DFT results

When the Cu_Al-N_i pair in Al [#225] (supercell, N_sites = 108) is calculated with PBEsol on rescaled r2SCAN geometries (remark: not checked against measurements; takes r2SCAN's k-mesh correction, which is too large for this functional; may not be converged with the k-mesh), the binding energy (of the most stable configuration found, positive if they attract) is 0.036 eV. When lone tin atom on a free-standing one-layer 1T-HfSe2 membrane with one missing Se atom in the top face is calculated with r2SCAN+rVV10 (remark: this method missed its lab check), the binding energy (at its deepest site, against the free atom, positive if bound) is 2.94 eV, the energy relative to the free atom (at the transition state for passing through) is 0.30 eV, the energy relative to bulk Sn (at its deepest site) is 0.45 eV, the energy relative to bulk Sn (at the transition state for passing through) is 3.69 eV, the energy relative to an adatom on the pristine sheet (at its deepest site) is -1.01 eV and the energy relative to an adatom on the pristine sheet (at the transition state for passing through) is 2.24 eV. We ran r²SCAN on the Mo-Cl pair (Mo on Cu's site and Cl on Cu's site) in Cu [Fm-3m] (108-site supercell, 3.96 Å apart, on lattice sites 3.57 Å apart, sharing no host neighbours) (remark: this method missed its lab check on indium's pairs in Cu and Ag) and found that its binding energy (positive if they attract) is -0.123 eV. We ran rev-vdW-DF2 on r2SCAN+rVV10 geometries on one Y atom on suspended single-layer 1T-SnS2 with a closest-spaced pair of V_S, one per face (remark: the same calculation in r2SCAN+rVV10 missed its lab check) and found that its binding energy (at its deepest site, against the free atom, positive if bound) is 7.77 eV, its energy relative to the free atom (at the transition state for passing through) is -5.15 eV, its energy relative to an adatom on the pristine sheet (at its deepest site) is -1.75 eV and its energy relative to an adatom on the pristine sheet (at the transition state for passing through) is 0.87 eV.